DFT results

formula	case	functional	remark	result
bare copper(111)	reaction HfCp(NMe2)3 → Hf(C5H5)(NMe2)2* + NMe2* (HfCp(NMe2)3 = (cyclopentadienyl)tris(dimethylamido)hafnium) at a full inhibitor layer of butanoic acid (bound by nPrCOOH → C4H7O2* + ½ H2; 6.1 per nm²), 1.48 nm² cell, gas at 10 Pa	transition-state theory on optB88-vdW//r²SCAN+rVV10	not checked against measurements; a structure isn't fully relaxed; a surface atom is drawn up, over an unknown barrier; from a constrained structure, not a true saddle; its electronic state is in doubt; the final products' energy is unknown; with estimated vibrations	log10 of the net rate per site in s⁻¹, ignoring competing reactions (150 °C) -37.9; log10 of the net rate per site in s⁻¹, ignoring competing reactions (250 °C) -31.7; log10 of the net rate per site in s⁻¹, ignoring competing reactions (350 °C) -27.5
amorphous MoO3 with 4.1 OH per nm² (a model of molybdenum's native oxide)	reaction [C6H6N]* + Ru(EtCp)2 → EtCp* + [C6H6N]Ru(EtCp) (Ru(EtCp)2 = bis(ethylcyclopentadienyl)ruthenium) at a full inhibitor layer of aniline (bound by aniline + OH* → C6H6N* + H2O; 2.7 per nm²), 1.46 nm² cell, gas at 10 Pa	transition-state theory on HSE06-D3(BJ)//r²SCAN+rVV10	not checked against measurements; a structure isn't fully relaxed; from a constrained structure, not a true saddle; one patch of a glass that a learned potential made; the product can fall back, so it assumes a further step that takes 1 s; with estimated vibrations	log10 of the net rate per site in s⁻¹, ignoring competing reactions (150 °C) -30.2; log10 of the net rate per site in s⁻¹, ignoring competing reactions (250 °C) -24.2; log10 of the net rate per site in s⁻¹, ignoring competing reactions (350 °C) -19.8
bare ruthenium(0001)	reaction Ru(EtCp)2 → C14H17Ru* + H* (by C-H scission; Ru(EtCp)2 = bis(ethylcyclopentadienyl)ruthenium) at a full inhibitor layer of benzoic acid (bound by PhCOOH → C7H5O2* + ½ H2; 1.9 per nm²), less one molecule per cell,, 1.57 nm² cell, gas at 10 Pa	transition-state theory on rev-vdW-DF2//r²SCAN+rVV10	not checked against measurements; an unconfirmed saddle; no path to this product was searched; the inhibitors move aside, over an unknown barrier; with estimated vibrations	log10 of the net rate per site in s⁻¹, ignoring competing reactions (150 °C) 1.3; log10 of the net rate per site in s⁻¹, ignoring competing reactions (250 °C) 3.5; log10 of the net rate per site in s⁻¹, ignoring competing reactions (350 °C) 4.1
amorphous HfO2 surface bearing 6.7 OH groups per nm²	reaction O-[C3H9Si]* + Hf(OiPr)4 → O-Hf(OiPr)3* + [C3H9Si]OiPr (Hf(OiPr)4 = tetraisopropoxohafnium) at a full inhibitor layer of (dimethylamino)trimethylsilane (bound by SiMe3(NMe2) + H* → SiC3H9* + C2H7N; 2.5 per nm²), less one molecule per cell,, 1.19 nm² cell, gas at 10 Pa	transition-state theory on rev-vdW-DF2//r²SCAN+rVV10	not checked against measurements; an upper limit; one patch of a glass that a learned potential made; with estimated vibrations	log10 of the net rate per site in s⁻¹, ignoring competing reactions (150 °C) 4.1; log10 of the net rate per site in s⁻¹, ignoring competing reactions (250 °C) 4.1; log10 of the net rate per site in s⁻¹, ignoring competing reactions (350 °C) 4.0
bare TiN(100)	reaction Mn(iPr-amd)2 → Mn(iPr-amd)* + iPr-amd* (Mn(iPr-amd)2 = bis(N,N'-diisopropylacetamidinato)manganese), 1.78 nm² cell, gas at 10 Pa	transition-state theory on rev-vdW-DF2//r²SCAN+rVV10	this method missed its lab check on sticking probabilities; from a constrained structure, not a true saddle; the product can fall back, so it assumes a further step that takes 1 s; with estimated vibrations	log10 of the net rate per site in s⁻¹, ignoring competing reactions (150 °C) 3.1; log10 of the net rate per site in s⁻¹, ignoring competing reactions (250 °C) 4.0; log10 of the net rate per site in s⁻¹, ignoring competing reactions (350 °C) 1.9; log10 of the net rate per site in s⁻¹, ignoring competing reactions (450 °C) -0.8
amorphous SiO2 surface bearing 4.1 OH groups per nm²	reaction O-H* + Ru(EtCp)2 → O-Ru(EtCp)* + EtCpH (Ru(EtCp)2 = bis(ethylcyclopentadienyl)ruthenium) at a full inhibitor layer of (dimethylamino)dimethyl(octyl)silane (bound by SiMe2(nOct)(NMe2) + H* → SiC10H23* + C2H7N; 2.8 per nm²), less one molecule per cell,, 1.45 nm² cell, gas at 10 Pa	transition-state theory on rev-vdW-DF2//r²SCAN+rVV10	not checked against measurements; an unconfirmed saddle; one patch of a glass that a learned potential made; the reference layer relaxed to a lower form; the separated products may be too high; the slab has a lower form; with estimated vibrations	log10 of the net rate per site in s⁻¹, ignoring competing reactions (150 °C) -19.9; log10 of the net rate per site in s⁻¹, ignoring competing reactions (250 °C) -16.7; log10 of the net rate per site in s⁻¹, ignoring competing reactions (350 °C) -14.5
amorphous RuO2 film on Ru(0001) bearing 3.8 OH/nm² (model of the native oxide on Ru)	reaction C3H9OSi* + H2 → C3H10OSi + H* at a full inhibitor layer of (dimethylamino)trimethylsilane (bound by SiMe3(NMe2) + H* → SiC3H9* + C2H7N; 2.5 per nm²), 1.57 nm² cell, gas at 10 Pa	transition-state theory on rev-vdW-DF2//r²SCAN+rVV10	r2SCAN+rVV10 missed its lab check on layers' densities and losses; an unconfirmed saddle; its electronic state is in doubt; one patch of a glass that a learned potential made; the loss may only thin the layer; the saddle covers only part of the step; the top comes before the co-reactant splits; with estimated vibrations	log10 of the net rate per site in s⁻¹, ignoring competing reactions (150 °C) -1.0; log10 of the net rate per site in s⁻¹, ignoring competing reactions (250 °C) -0.1; log10 of the net rate per site in s⁻¹, ignoring competing reactions (350 °C) 0.6; log10 of the net rate per site in s⁻¹, ignoring competing reactions (450 °C) 1.1
(0001) surface of wurtzite CoO bearing 5.7 bridging OH groups per square nanometre, representing cobalt native oxide	reaction MoO2Cl2 → MoO2Cl* + Cl* at a full inhibitor layer of aniline (bound by aniline + OH* → C6H6N* + H2O; 3.6 per nm²), 1.40 nm² cell, gas at 10 Pa	transition-state theory on rev-vdW-DF2//r²SCAN+rVV10	not checked against measurements; a higher saddle may lie on the way; from a constrained structure, not a true saddle; the product can fall back, so it assumes a further step that takes 1 s; this method nearly closes the oxide's gap; with estimated vibrations	log10 of the net rate per site in s⁻¹, ignoring competing reactions (250 °C) -1.8; log10 of the net rate per site in s⁻¹, ignoring competing reactions (400 °C) -1.5; log10 of the net rate per site in s⁻¹, ignoring competing reactions (550 °C) -3.3